First-principles data

Formula	Space group	System	Functional	Remark	IP [eV]
ZrSSe	P3m1	two-dimensional crystal, layer count 2	HSE06@PBE	doubtful	6.24
3R-MoSSe	R3m	two-dimensional crystal, layer count 3	HSE06	doubtful	4.33
titanium sulfide (TiS3)	P2_1/m	two-dimensional crystal, layer count 1	HSE06	-	5.84
Cd3ZnSe2Te2	Cm	(010) surface, 8.9 Å film	HSE06@PBE	-	5.98
SiO2	-	(010) film, about 9 Å thick, with Se for the outermost O	PBE	-	5.70
I-Cu2WS4	-	two-dimensional crystal, layer count 3	HSE06	-	6.45
CdO	-	(110) film, about 9 Å thick, with Cu for the outermost Cd	r2SCAN	doubtful	5.88
Zn2STe	R3m	(11-20) face, film thickness 4.1 Å	HSE06@PBE	-	6.42